DFT results

BaF$_{10}$S$_{2}$ (C2/c) | HSE | theoretical band gap: 6.39 eV
K3PaPu2S6 (C2/m) | r2SCAN+rVV10 | theoretical band gap: 0.00 eV
Gd$_{2}$O$_{6}$Pu (Immm) | HSE | theoretical band gap: 1.46 eV
PaCoPN (P4/nmm) | HSE | theoretical band gap: 0.00 eV